Computed values

[HSE06 hybrid DFT] 2H-WSe2, potassium substituting for tungsten (KW): distance from the K atom to its nearest neighbour, Se (charge 0) = 2.72 Å, displacement of the K atom from the lattice site (charge 0) = 0.31 Å, distance from the K atom to its nearest neighbour, Se (charge -1) = 2.76 Å, displacement of the K atom from the lattice site (charge -1) = 0.09 Å, distance from the K atom to its nearest neighbour, Se (charge -2) = 2.76 Å, displacement of the K atom from the lattice site (charge -2) = 0.04 Å